Calculated properties

GaAl3P4 [P-43m], As on Ga's site, an ordered alloy; r²SCAN with HSE06 band edges; zero-phonon transition energy for hole capture by the q = 0 defect 1.30 eV; d_FC (hole capture, initial charge state 0) 0.18 eV; average phonon energy ⟨ħω⟩ for hole trapping at a defect of charge 0 41 meV; lower limit of the Huang-Rhys parameter for hole capture at q = 0 4.3; classical barrier for nonradiative hole capture in charge state 0 1.79 eV; luminescence band width at 300 K for capture of a hole by the defect with charge 0 0.25 eV
H interstitial in amorphous In-Ga-Mg-O (In:Ga:Mg = 1:1:1), E_F = E_CBM, μ = ½E(H₂); DD-PBE0 (remark: a learned potential made the glass; not checked against measurements; some of its traps are shallow in r2SCAN, and may ionise in a larger cell); std. dev. of formation energy over sites, q = -1 0.41 eV
NbB₂ [P6/mmm], vanadium diffusion via vacancies, substituting for Nb, as a complex with a vacant Nb site; r2SCAN (remark: not checked against measurements; the ideal crystal is unstable in this method); E_b(solute–vacancy), with E_b > 0 for attraction -0.01 eV
H₂ adsorbed on the Ru(101̄5) surface at an ethylbenzene precoverage of 2.4 nm⁻², 1.69 nm² cell, PhEt: ethylbenzene; rev-vdW-DF2 (remark: an adsorbed state may be short-lived; it may split as it lands); intra-adsorbate H–H bond length 0.75 Å
fluorinated wurtzite-phase ZnO(101̄0) carrying 11.9 F/nm², Cl atom (in AlCl2; bonded to Al; Cl-Al 2.16 Å) of reacted AlCl3 (split into AlCl2 (on F and O) and Cl (on Zn)), adsorbed at a surface density of 0.75 × 10¹⁴ per cm²; r²SCAN ΔSCF on r²SCAN+rVV10 geometries (remark: not checked against measurements; the surface is metastable, as it has a lower form; other products may be lower); Cl 2p3/2 binding energy shift relative to Cl bonded to Al in gas-phase AlCl₃ -0.89 eV; initial-state term of ΔE_B(Cl 2p3/2) relative to Cl attached to Al in AlCl₃ gas 0.49 eV; final-state contribution to the Cl 2p3/2 core-level shift relative to Cl bonded to Al in gas-phase AlCl₃ -1.38 eV
amorphous In-Ga-Zn oxide (In:Ga:Zn = 5:1:6), O atom (bonded to 1 In and 3 Zn; 2.78 Å from the defect) at an O vacancy with one H 2.0 Å away (charge -1; as H on metal; the missing O was bonded to 1 In, 1 Ga and 1 Zn; the metals nearest to the vacant site are Zn at 1.6 Å, Ga at 1.7 Å, In at 2.3 Å, Zn at 3.4 Å and In at 3.4 Å); r2SCAN (remark: such values missed their lab check; a learned potential made the glass; it may ionize in a larger cell; metals trap two of the electrons, and in HSE06 such forms are almost never as stable as charge +1); ¹⁷O quadrupole coupling constant (C_Q) 1.98 MHz; η_Q 0.42
extra rhodium atom in a bond-switched, ordinary-density glassy SiO₂ model, E_F halfway between the valence and conduction band edges; r²SCAN+rVV10 on r²SCAN geometries (remark: not checked against measurements; the glass is a bond-switching model); charge state with the lowest formation energy 1 e
ZB GaAs, Au_Ga defect, charge 0, spin 1, about C3v symmetry, nucleus: As with 3 Ga at 2.43 to 2.46 Å and 1 Au at 2.53 Å, 2.53 Å from the atom with the most spin, mean of 3 alike; HSE06 (remark: the ground state is unsure; sensitive to the k-mesh; rough, as it's sensitive to the k-mesh); ⁷⁵As nuclear quadrupole coupling constant 54.9 MHz; quadrupolar asymmetry parameter η_Q 0.27
Al7BN8 [Cm], Co on Al's site, an ordered alloy, on the 4b site with 4 N neighbours at a mean 1.90 Å, in the growth that favours it most, with chemical potentials relative to the elements of 0 eV for Co and -2.23 eV for Al; r²SCAN with HSE06 band edges (remark: the host itself is unstable; the chemical potentials are unsure; not checked against measurements); formation energy in the +2 charge state with the Fermi level at the valence band maximum -0.11 eV; formation energy in the +1 charge state with the Fermi level at the valence band maximum 1.04 eV; formation energy in the 0 charge state with the Fermi level at the valence band maximum 2.17 eV; formation energy in the -1 charge state with the Fermi level at the valence band maximum 4.51 eV; formation energy in the -2 charge state with the Fermi level at the valence band maximum 9.05 eV; midgap formation energy 1.97 eV
gas-phase ion-pair formation e⁻ + TiCp(NH2)2 → Ti(NH2)2⁺ + Cp⁻ + e⁻; CCSD(T)//ωB97X-D3(BJ) (remark: not checked against measurements); E_th (thermochemical, 0 K) 9.08 eV
hexacoordinate site on the (100) face of ScF₃, reaction Sc(CO)* + CO(g) → Sc(CO)2* at a top Sc atom (originally bonded to 6 F), A = 1.62 nm² per surface cell; RPBE//r²SCAN+rVV10 (remark: not checked against measurements; a state may be metastable); reaction energy of ligand uptake 2.01 eV
non-crystalline Al₂O₃ layer over a non-crystalline InGa₃Zn₂O₈ underlayer, Al atom (bonded to 4 O at 1.71 to 1.86 Å; 1.9 Å from the defect's centre; 0.4 Å into the amorphous InGa3Zn2O8 from the interface) at N on O's site with added H (charge +6; 1.6 Å into the amorphous InGa3Zn2O8 from the interface) in a stack; PBEsol ΔSCF on HSE06 geometries (remark: atoms' shifts narrowly missed their lab check; one small model of the interface; includes a wider rearrangement of the stack; an unsure alignment; a final state kept from drawing electrons into an empty level; the frozen core made Al's shifts 12% off in test molecules); Al 2p core-level shift (CLS) referenced to the same atom in the defect-free cell 1.24 eV; initial-state term of ΔE_B(Al 2p) relative to the same atom in the defect-free model 1.13 eV; contribution of final-state screening to the aluminum 2p XPS shift compared with the same atom without the defect 0.11 eV
α-cristobalite SiO2(101) with 4.9 single silanols per nm², C atom (in C2H6AlO; bonded to 3 H and Al) of the adsorbed product of the step O-AlMe2* + N2O → O-AlMe(OMe)* + N2 (earlier: AlMe3 monomer binds at O-H and loses Me as CH4), coverage 0.61 per nm²; HSE06 ΔSCF on r²SCAN+rVV10 geometries (remark: not checked against measurements; the product may have lower forms); ΔE_B(C 1s) relative to gaseous Me3Al (reference C bound to 3 H and Al) -0.34 eV
wurtzite AlN [P6₃mc], Re_Al defect, net spin moment: 0 μB for charge 0, 1 μB for charge -1, metastable defect configuration for charge -1; r2SCAN (remark: this method missed its lab check); (0/-) defect level above the top of the valence band 4.06 eV; (0/-) defect level below the bottom of the conduction band 0.85 eV
β-phase Si₃N₄ (101̄0) surface functionalized with NH₂ at 4.5 groups/nm² and NH at 4.5 groups/nm², etch step (*N)2SiF2 + HF(g) + HF(g) → (*N)SiF3 + *NH + HF(g) (HF breaking the Si-N back bond, with a second HF as the proton's relay; once the site has reacted with 1 HF), 1.32 nm² slab model; RPBE//r²SCAN+rVV10 (remark: r2SCAN+rVV10 missed its lab check on barriers; a higher saddle may lie on the way; a proton is already shared or passed in the adsorbed state); activation energy from the adsorbed state 2.05 eV
cubic diamond (C), N_C-Hᵢ associate, total magnetic moment 1 μB for q = +1 and 0 μB for q = 0; HISS (remark: this method missed its lab check); (+/0) defect level above the top of the valence band 1.10 eV; (+/0) defect level below the bottom of the conduction band 4.92 eV